Computed values

At the GGA-PBEsol level, Th diffusion in the Σ9 symmetric tilt grain boundary of fcc Ir with (221) boundary plane and [1-10] tilt axis (remark: the same calculation in r2SCAN missed its lab check) shows an energy difference between substitutional Th and the most stable state of Th there of 0.98 eV and an energy of the Th_Ir–V_Ir pair relative to the most stable Th state there of 0.00 eV.